Task: estimate the HSE06 result for Ni on Ti's site in rutile TiO2 (P42/mnm) (charge -2, spin 1, about D2h symmetry, nucleus: Ni with 6 O at 2.04 to 2.05 Å, part of the defect and with the most spin) (remark: transition-metal guests' couplings missed their lab check; the orbital term is left out, and may be large).
Answer: axial nickel-61 hyperfine coupling constant b (convention A∥ = a + 2b) -4.33 MHz